When monoclinic intermetallic Ni2Ru2Rh (space group C2/m, No. 12) is calculated with DFT (r2SCAN), the computed band-gap energy is 0.00 eV.

When monoclinic Ba2O(OH)2 (space group C2/m, No. 12) is calculated with DFT (r2SCAN), the principal EFG component Vzz at the Ba site is 11.2 ×10²¹ V/m², the Ba quadrupolar asymmetry parameter ηQ is 0.53, the modulus of the barium nuclear quadrupole coupling e²Qq/h is 63.8 MHz, the highest ν_NQR(Ba) is 33.4 MHz, the principal EFG component Vzz at the H site is 2.89 ×10²¹ V/m² and the H quadrupolar asymmetry parameter ηQ is 0.03.